First-principles data

According to r2SCAN, BaHfS3 (space group R-3c, no. 167) has a calculated band gap of 1.51 eV. According to r2SCAN+rVV10, Cl6LaPbRb (space group P-31c, no. 163) has a calculated band gap of 4.63 eV. At the r2SCAN level, Pu2ZnSi3 (space group Fmmm) shows a field gradient Vzz (Zn) of 0.99 ×10²¹ V/m², a field gradient's asymmetry (Zn) of 0.70, a quadrupole coupling size (Zn) of 2.91 MHz and a highest NQR line (Zn) of 0.810 MHz. According to r2SCAN, Cu2CdSiSe3S (space group Cm) has an elastic constant (C44) of 36.6 GPa, an elastic constant (C55) of 37.5 GPa, an elastic constant (C66) of 17.3 GPa, an elastic constant (C15) of -0.7 GPa, an elastic constant (C25) of 0.0 GPa and an elastic constant (C35) of -1.0 GPa.